Computed values

Crystal; Space group; System; Method; Remark; Result
ZrInSn2; P4/mmm; -; r2SCAN-L; -; "electronic density of states near the Fermi level (within about 0.2 eV) 0.569 states/eV per atom; average band velocity magnitude at E_F 5.098 10⁵ m/s"
CoGeNb (010); No. 62; 5.6 Å thick film; r2SCAN; -; electronic density of states near the Fermi level (within about 0.2 eV) 1.094 states/eV per atom
Heusler InPd2Sc (110); -; 9.2 Å thick film; HISS; -; electronic density of states near the Fermi level (within about 0.2 eV) 0.324 states/eV per atom
OPdSc3 (110); No. 63; 6.4 Å thick film; HSE06; -; electronic density of states near the Fermi level (within about 0.2 eV) 0.581 states/eV per atom
Al2B2Co3; No. 65; -; vdW-DF-C09; -; electronic density of states near the Fermi level (within about 0.2 eV) 0.642 states/eV per atom
HfTiSi; P-62m; (10-10) surface, 6.0 Å film; r2SCAN; -; electronic density of states near the Fermi level (within about 0.2 eV) 1.303 states/eV per atom
CuNb6Ni (100); No. 139; 4.6 Å thick film; HSE06; doubtful; electronic density of states near the Fermi level (within about 0.2 eV) 0.796 states/eV per atom
Ga2In3Sn2 (100); No. 12; 5.1 Å thick film; r2SCAN; -; electronic density of states near the Fermi level (within about 0.2 eV) 0.515 states/eV per atom